Task: estimate the HSE06 result for a neutral Ba vacancy in BaGa2Ge2 in Cmcm (30-atom cell, from the pure elements) (remark: doubtful: it includes the strain energy of another functional's geometry).
Answer: E_f 2.95 eV

Q: What does evGW0@r²SCAN give for Cu2AlGaBr8 in C2?
A: The calculated band-gap energy is 4.13 eV.

Q: What does r2SCAN give for Sb substituting for Sn (site 1 of 4) in SnGe in R3m (1 in 16)?
A: The energy of substitution is 0.61 eV.

Q: What does HISS give for the (110) face of V3Cr5 in P4/mmm (10.1-Å-thick slab)?
A: The E_vac − E_F is 4.82 eV.